Calculations on GdMg3Hg4 (space group Im-3m) with DFT-r2SCAN yield an average volume per atom of 22.4 Å³/atom.
Calculations on Lu2MgTiO6 (space group P21/c) with r2SCANh yield an average volume per atom of 10.9 Å³/atom.
Calculations on B4CrEr (space group Cmmm) with DFT-PBE (remark: 4f moments left out) yield a largest atomic magnetic moment of 0.92 μB, a magnetisation μ_0M of 0.00 T, a magnitude of the spin polarisation of the Fermi-level density of states of 0.0 % and an energy of the lowest non-ferromagnetic order relative to the ferromagnetic state of -43 meV per magnetic atom.
Calculations on IrPTa (space group Pnma) with DFT-r2SCAN yield a net spin moment of 0.00 μB/atom.
With r2SCAN+U, we obtain for FeHfO6Sr2 (space group R-3) a net spin moment of 0.40 μB/atom.
With DFT-r2SCAN, we obtain for Cl4MnNa (space group Fdd2) an enthalpy of formation of -1.57 eV per atom.
With DFT-HSE06, we obtain for Ba2O9SrY4 (space group R3) a calculated direct gap E_g^dir of 5.24 eV.
Calculations on YFeO3 (space group P63cm) with r2SCAN+U yield an enthalpy of formation of -2.85 eV per atom.
With DFT-PBEsol, we obtain for AgCs2F6 (space group Cmcm) (remark: the magnetic order is undecided) a largest atomic magnetic moment of 0.35 μB, a magnetisation μ_0M of 0.00 T and an energy of the lowest non-ferromagnetic order relative to the ferromagnetic state of 0.0 meV per magnetic atom.
With DFT-r2SCAN, we obtain for Na3(HSO4)(SO4)·H2O (space group P1) an average volume per atom of 12.0 Å³/atom.
With DFT-r2SCAN, we obtain for ZrTa2O6 (space group P42/mnm) an enthalpy of formation of -3.07 eV per atom.
With DFT-r2SCAN, we obtain for MgSnZn (space group F-43m) a density ρ of 5.34 g/cm³, a decomposition energy (negative if stable) of 23 meV/atom, a cohesive energy of 2.27 eV per atom and a total DOS at the Fermi energy of 0.19 per eV per atom.
Calculations on NaLaS2 (space group P63mc) with QSGW yield a lowest direct quasiparticle bandgap at the QSGW level of 4.95 eV.
With DFT-PBE, we obtain for BaMgTe2 (space group I4/mcm) a net spin moment of 0.00 μB/atom.
With DFT-r2SCAN, we obtain for CrMn3S4 (space group C2/c) a largest atomic magnetic moment of 4.21 μB, a magnetisation μ_0M of 0.00 T, a magnitude of the spin polarisation of the Fermi-level density of states of 0.0 % and an energy of the lowest non-ferromagnetic order relative to the ferromagnetic state of -177 meV per magnetic atom.
Calculations on Ba3Fe2O7 (space group Cmce) with r2SCAN+U fit to orders yield a spin-wave bandwidth (total-energy mapping method) of 143 meV and a paramagnetic Curie temperature θ_p by total-energy mapping of magnetic orders of 528 K.
With DFT-r2SCAN, we obtain for CdMgSn (space group P6_3mc) a density ρ of 5.74 g/cm³, a decomposition energy (negative if stable) of 96 meV/atom, a cohesive energy of 2.05 eV per atom and a total DOS at the Fermi energy of 0.23 per eV per atom.
With DFT-r2SCAN, we obtain for BiNThZn (space group P4/nmm) a density ρ of 9.79 g/cm³, a decomposition energy (negative if stable) of 19 meV/atom and a cohesive energy of 4.66 eV per atom.
With r2SCAN+rVV10, we obtain for PtTl3I (space group Pm-3m) an enthalpy of formation of -0.40 eV per atom.
Calculations on niobium(II) oxide (space group Pm-3m) (element: Li) with derived from the filling of voids (the only filling that fitted) yield a Li insertion capacity of 80 mAh/g.
Calculations on Cu2HgTe5Y2 (space group R3m) with DFT-r2SCAN yield a net spin moment of 0.00 μB/atom.
With r2SCAN+U, we obtain for Cl2NiO2Sr2 (space group I4/mmm) a calculated E_gap of 2.46 eV.
Calculations on half-Heusler lithium zinc arsenide (space group F-43m) with r2SCAN+rVV10 yield an enthalpy of formation of -0.61 eV per atom.
With DFT-r2SCAN, we obtain for CLaMo2Si2 (space group P4/mmm) a net spin moment of 0.00 μB/atom.
With DFT-r2SCAN, we obtain for trinickel tellurate (space group R3) a shear elastic modulus of 85 GPa and a tensile modulus of 222 GPa.
Calculations on O'3-sodium manganese(III) oxide with DFT-HSE06 yield a calculated direct gap E_g^dir of 3.86 eV and a density ρ of 4.22 g/cm³. Experimentally, NaMnO2 (β, Pmmn) has a density of 4.2 g/cm³.
Calculations on BaCa2Bi2 (space group P-3m1) with evGW0 yield a calculated E_gap of 1.97 eV.
With DFT-r2SCAN, we obtain for Ca2MnSb2 (space group Ibam) an average volume per atom of 28.8 Å³/atom.
With DFT-PBE, we obtain for AsKMn (space group P4/nmm) a net spin moment of 0.00 μB/atom.
With DFT-r2SCAN, we obtain for BCV (space group Cmcm) a density ρ of 5.04 g/cm³, a decomposition energy (negative if stable) of 462 meV/atom, a cohesive energy of 6.31 eV per atom and a total DOS at the Fermi energy of 0.42 per eV per atom.
With DFT-HSE06, we obtain for PmLuO3 (space group R3c) (remark: 4f levels left out) a calculated E_gap of 5.59 eV.
Calculations on AgCl6Cs2Re (space group Fm-3m) with DFT-r2SCAN yield an average volume per atom of 27.4 Å³/atom.